DFT results

crystal	space group	system	functional	remark	result	measured
Co3Pt	Pm-3m	at 5 GPa	DFT-LDA	-	magnetic moment 1.31 μ_B/atom	-
rutile HfO$_{2}$	P4$_{2}$/mnm, #136	+3% biaxial strain in the (001) plane	DFT (PBE)	without LO-TO splitting	ω$_{max}$(Γ) 718 cm^-1	unstrained HfO2 (monoclinic, P21/c): highest zone-centre phonon 774 cm⁻¹ (highest Raman-active mode, Raman spectroscopy)